DFT results

ZrTa2Pd3Zn6 (Imm2) by r²SCAN (remark: without LO-TO splitting) -> highest phonon wavenumber at q = 0 (without LO–TO splitting) 224 cm⁻¹
Ba2Er2O5 (C2/m), +2.25% biaxial strain in the (010) plane by HSE06 -> computed band-gap energy 4.68 eV
ScBiSb2Te6 (R3m) by rSCAN (remark: doubtful: it includes the strain energy of another functional's geometry) -> formation energy -0.47 eV atom⁻¹
Al2Ca3S6 (R3) by PBEsol -> cell volume per atom 24.3 Å3/atom
AlAs2Ga2P (I-4m2) by LDA -> cell volume per atom 21.6 Å3/atom
O6SeSnSr (P312) by PET-OMat-S (machine-learned potential) (remark: without LO-TO splitting) -> highest phonon wavenumber at q = 0 (without LO–TO splitting) 639 cm⁻¹
Hg2Zn2Se3Te (R3m) by r2SCAN+rVV10 -> cell volume per atom 27.1 Å3/atom
InGa4As2N2Sb (Cm) by r²SCAN -> average nearest-neighbor distance around As (CN = 4) 2.468 Å, average nearest-neighbor distance around N (CN = 4) 2.103 Å